First-principles data

Q: What does PBEsol at r²SCAN's lattice give for Na on Ga's site in wurtzite GaN (space group P63mc) (charge 0, Cs but nearly C3v symmetry, local vibrational mode: the 2nd highest of 4, mainly a stretch of N-Na, in a phonon gap) (remark: its lab check passed, but had no case like this)?
A: The harmonic wavenumber is 455 cm^-1.